Calculations on an As dangling bond (backed by one As, one Ga and one In) with added NH2 near the interface of Al2O3 on As-terminated In0.5Ga0.5As(001) (depth 1.3 Å in In0.5Ga0.5As from interface 2, between its lower As-terminated (001) face and Al2O3) with r2SCAN (remark: one site in one model; shallow levels aren't counted; a lower structure may be missing; the passivant also bonds to other atoms; its depth differs with its charge) yield a lowest-energy charge state over the entire In0.5Ga0.5As bandgap of 0.00 e.